Simulation summary

r²SCAN gives La2Ir4InSb3 (space group P-4m2) a worst-axis resistivity scaling figure of merit ρ_0 × λ of 28.8 ×10⁻¹⁶ Ω m².
r²SCAN gives ZrTi2AuO (space group P4/mmm) a worst-axis resistivity scaling figure of merit ρ_0 × λ of 34.4 ×10⁻¹⁶ Ω m².
r²SCAN predicts that Ca₈InPt₂ (space group C2/m) has a worst-axis resistivity scaling figure of merit ρ_0 × λ of 34.4 ×10⁻¹⁶ Ω m².
r²SCAN gives Ga₄Pt₄Sr₃ (space group Immm) a worst-axis resistivity scaling figure of merit ρ_0 × λ of 19.5 ×10⁻¹⁶ Ω m².